{"compound": "diamond cubic Si", "space_group": "Fd-3m", "system": "Se on Si's site next to interstitial N, charge +1, atom: Se with 4 Si at 2.41 to 3.08 Å, part of the defect", "method": "r2SCAN ΔSCF", "remark": "such values missed their lab check, which had only other elements; one k-point can split like atoms by about 0.3 eV", "Se 3d initial-state CLS vs. Se_Si (q = 0) [eV]": 0.19}